Simulation summary

Q: What does DFT-PBEsol give for Ni substituting for Zn (Ni<sub>Zn</sub>) (next to 1 Al, 8 Au and 5 Zn) in Au<sub>5</sub>Zn<sub>4</sub>Al (#123) (substituted fraction x = 1/16)?
A: The ΔE<sub>sub</sub> is 0.12 eV.

Q: What does DFT-r2SCAN give for a neutral Cu interstitial in Si4CGe3 (C2) (64-atom cell, from the pure elements) (remark: doubtful)?
A: The formation energy is 1.77 eV.

Task: estimate the HSE12s result for Fe<sub>2</sub>PtNi(11-20) (#166) (thickness t = 5.2 Å) (remark: doubtful: it includes the strain energy of another functional's geometry).
Answer: E<sub>surf</sub> 1.48 J m-2

Q: What does PET-MAD-S 1.6 (machine-learned potential) give for Al<sub>5</sub>NAs<sub>4</sub> (#8) (remark: without LO-TO splitting)?
A: The highest Γ-point phonon frequency is 638 1/cm.

Q: What does optB88-vdW give for a neutral Hf vacancy in Ba2HfMoO6 (Fm-3m) (40-atom cell)?
A: The average DOS within approximately ±0.4 eV of the Fermi level is 0.192 states/eV per atom, the spin polarisation of the electronic states near the Fermi level is -0.72 %, the net μ<sub>spin</sub> per cell is 1.025 Bohr magnetons and the largest atomic spin magnetic moment is 0.404 Bohr magnetons.

Q: What does DFT-HSE06 give for TaO (Pm-3m)?
A: The average DOS within approximately ±0.4 eV of the Fermi level is 0.199 states/eV per atom.

Task: estimate the SCAN+rVV10 result for a neutral I vacancy in a sheet of CdI2 (36-atom cell, I-rich) (remark: doubtful: it includes the strain energy of another functional's geometry).
Answer: formation energy 3.05 eV

Q: What does MACE-MPA-0 (machine-learned potential) give for Zr<sub>3</sub>PdPtNiAl<sub>3</sub> (#174)?
A: The Debye characteristic temperature from elastic data is 300.2 K.

Q: What does MACE-MPA-0 (machine-learned potential) give for MgAg<sub>2</sub>GeS<sub>4</sub> (#31)?
A: The shear modulus (VRH average) is 15.49 GPa, the VRH-averaged elastic modulus E is 42.24 GPa and the ν (Hill average) is 0.363.

Task: estimate the DFT-PBEsol result for Mn substituting for Cr (Mn<sub>Cr</sub>) in Cr<sub>2</sub>Hf<sub>2</sub>C<sub>3</sub> (#2) (substituted fraction x = 1/10).
Answer: average DOS within approximately ±0.4 eV of the Fermi level 0.567 states/eV per atom, spin polarisation of the electronic states near the Fermi level -0.49 %, net μ<sub>spin</sub> per cell 0.578 Bohr magnetons and largest atomic spin magnetic moment 0.512 Bohr magnetons

Task: estimate the DFT-PBEsol result for the (010) surface of FeAuSb4 (P21/c) (12.8 Å film).
Answer: E<sub>surf</sub> 0.72 J m-2

Q: What does PET-MAD-S 1.6 (machine-learned potential) give for Zr<sub>2</sub>TiGe<sub>2</sub>(101) (#127) (thickness t = 11.6 Å)?
A: The E<sub>surf</sub> is 2.26 J m-2.

Task: estimate the r2SCAN+rVV10 result for Mo substituting for Al (Mo<sub>Al</sub>) (site 1 of 3) in ZrGa2-type TiAl<sub>2</sub> (substituted fraction x = 1/24).
Answer: ΔE<sub>sub</sub> 0.67 eV

Task: estimate the DFT-PBEsol result for the (100) surface of YCo2Ge2 (P4/nmm) (4.0 Å film).
Answer: E<sub>surf</sub> 1.63 J m-2

Task: estimate the rev-vdW-DF2 result for Zr<sub>4</sub>VN<sub>4</sub>(110) (#87) (thickness t = 9.8 Å).
Answer: WF 3.08 eV

Q: What does DFT-r2SCAN give for Ba<sub>2</sub>SrAg(11-20) (#160) (thickness t = 9.0 Å)?
A: The mean nearest-neighbour distance is 3.514 angstrom, the film thickness (nucleus to nucleus) is 7.324 angstrom and the shortest interatomic distance is 3.131 angstrom.